According to r²SCAN+rVV10, one Al atom on free-standing graphene with a divacancy whose 4 rim atoms are each terminated by one H (at the highest point of the minimum-energy path through the sheet) has a shortest Al-H distance of 1.82 Å.